Simulation summary

Within r2SCAN+rVV10, monoclinic C₁₄H₁₂Cl₂CuN₄S₂ in No. 4 is found to have an electron density of states mass of 15 m_e, an effective density of conduction states at 300 K of 1.5e+21 per cm³, a distance to the next conduction band of its spin of 2.41 eV, a hole mass of 7.9 m_e, a hole density of states mass of 10 m_e and an effective density of valence states at 300 K of 8.2e+20 per cm³. Within r²SCAN, Rb2TlNpO6 in I4/mmm is found to have an electron density of states mass of 48 m_e, an effective density of conduction states at 300 K of 8.4e+21 per cm³, a distance to the next conduction band of 0.66 eV, a hole mass of 2.6 m_e, a hole density of states mass of 8.7 m_e and an effective density of valence states at 300 K of 6.4e+20 per cm³. ErMnO3 in P63cm was studied in r2SCAN+U, where its electron density of states mass equals 1.1 m_e, its effective density of conduction states at 300 K equals 2.7e+19 per cm³, its distance to the next conduction band of its spin equals 0.00 eV, its distance to the conduction bottom of the other spin equals 0.61 eV, its hole mass equals 6.0 m_e and its hole density of states mass equals 5.5 m_e. Within r²SCAN, rhombohedral NaLi₂RhF₆ in No. 146 is found to have an electron density of states mass of 27 m_e, an effective density of conduction states at 300 K of 3.5e+21 per cm³, a distance to the next conduction band of 0.02 eV, a hole mass of 27 m_e, a hole density of states mass of 42 m_e and an effective density of valence states at 300 K of 6.8e+21 per cm³. Within r2SCAN+rVV10, orthorhombic In₄S₃ in No. 58 is found to have an electron density of states mass of 0.30 m_e, an effective density of conduction states at 300 K of 4.1e+18 per cm³, a distance to the next conduction band of 0.17 eV, a hole mass of 0.36 m_e, a hole density of states mass of 0.57 m_e and an effective density of valence states at 300 K of 1.1e+19 per cm³. monoclinic KLi₃Th₂Se₆ in No. 12 was studied in r2SCAN+rVV10, where its electron density of states mass equals 1.4 m_e, its effective density of conduction states at 300 K equals 4.2e+19 per cm³, its distance to the next conduction band equals 0.30 eV, its hole mass equals 1.8 m_e, its hole density of states mass equals 3.8 m_e and its effective density of valence states at 300 K equals 1.9e+20 per cm³. Within r²SCAN, cubic CuAlCr₄Se₈ in No. 216 is found to have an electron density of states mass of 0.19 m_e, an effective density of conduction states at 300 K of 2e+18 per cm³, a distance to the next conduction band of its spin of 0.72 eV, a distance to the conduction bottom of the other spin of 0.17 eV, a hole mass of 2.3 m_e and a hole density of states mass of 4.7 m_e. monoclinic Na₂InUBr₈ in No. 10 was studied in r2SCAN+U, where its electron density of states mass equals 0.44 m_e, its effective density of conduction states at 300 K equals 7.4e+18 per cm³, its distance to the next conduction band of its spin equals 1.93 eV, its distance to the conduction bottom of the other spin equals 0.10 eV, its hole density of states mass equals 20 m_e and its effective density of valence states at 300 K equals 2.3e+21 per cm³. Within r2SCAN+U, monoclinic BaSr₂Cr₂O₈ in No. 5 is found to have an electron density of states mass of 10 m_e, an effective density of conduction states at 300 K of 8.1e+20 per cm³, a distance to the next conduction band of its spin of 0.00 eV, a distance to the conduction bottom of the other spin of 0.87 eV, a hole mass of 6.2 m_e and a hole density of states mass of 5.4 m_e. monoclinic C₄H₄N₆S₂ in No. 15 was studied in r2SCAN+rVV10, where its electron density of states mass equals 14 m_e, its effective density of conduction states at 300 K equals 1.3e+21 per cm³, its distance to the next conduction band equals 0.00 eV, its hole mass equals 14 m_e, its hole density of states mass equals 15 m_e and its effective density of valence states at 300 K equals 1.5e+21 per cm³. U2V2O11 in P21/c was studied in r²SCAN, where its electron density of states mass equals 5.0 m_e, its effective density of conduction states at 300 K equals 2.8e+20 per cm³, its distance to the next conduction band equals 0.00 eV, its hole mass equals 8.2 m_e, its hole density of states mass equals 11 m_e and its effective density of valence states at 300 K equals 9e+20 per cm³. orthorhombic La₃InS₆ in No. 36 was studied in r2SCAN+rVV10, where its electron density of states mass equals 3.5 m_e, its effective density of conduction states at 300 K equals 1.6e+20 per cm³, its distance to the next conduction band equals 0.00 eV, its hole mass equals 1.9 m_e, its hole density of states mass equals 3.8 m_e and its effective density of valence states at 300 K equals 1.8e+20 per cm³. C8H8F6N2O4S2 in Cc was studied in r2SCAN+rVV10, where its electron density of states mass equals 9.4 m_e, its effective density of conduction states at 300 K equals 7.2e+20 per cm³, its distance to the next conduction band equals 0.19 eV, its hole mass equals 25 m_e, its hole density of states mass equals 15 m_e and its effective density of valence states at 300 K equals 1.5e+21 per cm³. Within r²SCAN, monoclinic Rb₂Ag(CO₃)₂ in No. 12 is found to have an electron density of states mass of 6.9 m_e, an effective density of conduction states at 300 K of 4.6e+20 per cm³, a distance to the next conduction band of its spin of 3.74 eV, a hole mass of 0.50 m_e, a hole density of states mass of 5.7 m_e and an effective density of valence states at 300 K of 3.4e+20 per cm³. Within r²SCAN, triclinic Fr₄PdSi₂O₇ in No. 2 is found to have an electron density of states mass of 4.8 m_e, an effective density of conduction states at 300 K of 2.7e+20 per cm³, a distance to the next conduction band of 0.62 eV, a hole mass of 10 m_e, a hole density of states mass of 15 m_e and an effective density of valence states at 300 K of 1.5e+21 per cm³. triclinic Cs₃InP₂ in No. 2 was studied in r2SCAN+rVV10, where its electron density of states mass equals 0.32 m_e, its effective density of conduction states at 300 K equals 4.5e+18 per cm³, its distance to the next conduction band equals 0.17 eV, its hole mass equals 2.5 m_e, its hole density of states mass equals 3.5 m_e and its effective density of valence states at 300 K equals 1.6e+20 per cm³. orthorhombic Rb₅AsS₄Cl₂ in No. 38 was studied in r2SCAN+rVV10, where its electron density of states mass equals 2.1 m_e, its effective density of conduction states at 300 K equals 7.8e+19 per cm³, its distance to the next conduction band equals 1.59 eV, its hole mass equals 3.6 m_e, its hole density of states mass equals 4.6 m_e and its effective density of valence states at 300 K equals 2.5e+20 per cm³. trigonal K₃H₂Cl in No. 164 was studied in r2SCAN+rVV10, where its electron density of states mass equals 0.59 m_e, its effective density of conduction states at 300 K equals 1.1e+19 per cm³, its distance to the next conduction band equals 1.28 eV, its hole mass equals 8.5 m_e, its hole density of states mass equals 26 m_e and its effective density of valence states at 300 K equals 3.3e+21 per cm³. rhombohedral K₄NdEr₃Se₈ in No. 166 was studied in r2SCAN+rVV10, where its electron density of states mass equals 1.2 m_e, its effective density of conduction states at 300 K equals 3.1e+19 per cm³, its distance to the next conduction band equals 0.00 eV, its hole mass equals 0.69 m_e, its hole density of states mass equals 1.3 m_e and its effective density of valence states at 300 K equals 3.9e+19 per cm³. Within r2SCAN+rVV10, C24H22Cl2N4O6 in P-1 is found to have an electron density of states mass of 15 m_e, an effective density of conduction states at 300 K of 1.5e+21 per cm³, a distance to the next conduction band of 1.02 eV, a hole mass of 9.1 m_e, a hole density of states mass of 8.8 m_e and an effective density of valence states at 300 K of 6.6e+20 per cm³. Within r²SCAN, tetragonal Li₂Ce₂O₂TeSe in No. 99 is found to have an electron density of states mass of 2.4 m_e, an effective density of conduction states at 300 K of 9.4e+19 per cm³, a distance to the next conduction band of its spin of 0.07 eV, a distance to the conduction bottom of the other spin of 0.62 eV, a hole mass of 23 m_e and a hole density of states mass of 8.7 m_e. SrUVO6 in P312 was studied in r2SCAN+U, where its electron density of states mass equals 4.7 m_e, its effective density of conduction states at 300 K equals 2.5e+20 per cm³, its distance to the next conduction band of its spin equals 0.00 eV, its distance to the conduction bottom of the other spin equals 0.25 eV, its hole mass equals 11 m_e and its hole density of states mass equals 8.2 m_e. Within r2SCAN+rVV10, cubic RbAt in No. 225 is found to have an electron density of states mass of 0.28 m_e, an effective density of conduction states at 300 K of 3.8e+18 per cm³, a distance to the next conduction band of 2.64 eV, a hole mass of 2.2 m_e, a hole density of states mass of 4.0 m_e and an effective density of valence states at 300 K of 2e+20 per cm³. Within r2SCAN+rVV10, tetragonal Cs₂Cd₂AsP in No. 99 is found to have an electron density of states mass of 0.35 m_e, an effective density of conduction states at 300 K of 5.3e+18 per cm³, a distance to the next conduction band of 0.53 eV, a hole mass of 0.52 m_e, a hole density of states mass of 1.6 m_e and an effective density of valence states at 300 K of 5.1e+19 per cm³. Within r2SCAN+rVV10, hexagonal K₃Na₂AuP₂ in No. 194 is found to have an electron density of states mass of 0.31 m_e, an effective density of conduction states at 300 K of 4.4e+18 per cm³, a distance to the next conduction band of 0.49 eV, a hole mass of 2.5 m_e, a hole density of states mass of 3.9 m_e and an effective density of valence states at 300 K of 1.9e+20 per cm³. Within r2SCAN+rVV10, tetragonal K₂AgCl₄ in No. 123 is found to have an electron density of states mass of 15 m_e, an effective density of conduction states at 300 K of 1.4e+21 per cm³, a distance to the next conduction band of its spin of 3.07 eV, a hole mass of 4.3 m_e, a hole density of states mass of 10 m_e and an effective density of valence states at 300 K of 8.5e+20 per cm³. Within r²SCAN, rhombohedral FrBa₂Zn₂F₉ in No. 160 is found to have an electron density of states mass of 0.47 m_e, an effective density of conduction states at 300 K of 8e+18 per cm³, a distance to the next conduction band of 1.60 eV, a hole mass of 9.0 m_e, a hole density of states mass of 25 m_e and an effective density of valence states at 300 K of 3.1e+21 per cm³. triclinic C₂₂H₄F₈O₂ in No. 2 was studied in r2SCAN+rVV10, where its electron density of states mass equals 3.4 m_e, its effective density of conduction states at 300 K equals 1.6e+20 per cm³, its distance to the next conduction band equals 0.50 eV, its hole mass equals 9.8 m_e, its hole density of states mass equals 7.9 m_e and its effective density of valence states at 300 K equals 5.6e+20 per cm³. monoclinic Ba₂RuO₂Se₂ in No. 12 was studied in r²SCAN, where its electron density of states mass equals 3.2 m_e, its effective density of conduction states at 300 K equals 1.5e+20 per cm³, its distance to the next conduction band of its spin equals 0.26 eV, its hole mass equals 1.9 m_e, its hole density of states mass equals 5.5 m_e and its effective density of valence states at 300 K equals 3.2e+20 per cm³. Within r2SCAN+U, cubic Fr₂CeCuCl₆ in No. 225 is found to have an electron density of states mass of 12 m_e, an effective density of conduction states at 300 K of 1e+21 per cm³, a distance to the next conduction band of its spin of 0.00 eV, a distance to the conduction bottom of the other spin of 0.90 eV, a hole mass of 3.5 m_e and a hole density of states mass of 16 m_e. monoclinic Ca₃Co₂O₆ in No. 15 was studied in r2SCAN+U, where its electron density of states mass equals 23 m_e, its effective density of conduction states at 300 K equals 2.8e+21 per cm³, its distance to the next conduction band of its spin equals 0.00 eV, its hole mass equals 4.7 m_e, its hole density of states mass equals 7.0 m_e and its effective density of valence states at 300 K equals 4.7e+20 per cm³. Cs3Pb2I2Cl5 in I4/mmm was studied in r2SCAN+rVV10, where its electron density of states mass equals 0.84 m_e, its effective density of conduction states at 300 K equals 1.9e+19 per cm³, its distance to the next conduction band equals 0.00 eV, its hole mass equals 0.48 m_e, its hole density of states mass equals 0.92 m_e and its effective density of valence states at 300 K equals 2.2e+19 per cm³.